Simulation summary

Crystal  Space group  Case  experimental value  Functional  Theoretical smallest direct gap [eV]
ordered Mg0.5Cd0.5Te  I-42d, tetragonal  -  -  MVS  3.077
GaInSc2N4  Cmmm, orthorhombic  +3.6% equibiaxial strain in (100), other strain components zero  -  Hartree-Fock  8.046
scandium sesquiselenide  Pnma, orthorhombic  -  Sc2Se3 (Fddd): band gap 2.13 eV  HSE06 hybrid DFT  0.760
Sb2S2Te  R-3m  +1.5% biaxial strain in the (0001) plane  -  r2SCAN+D3(BJ)  0.916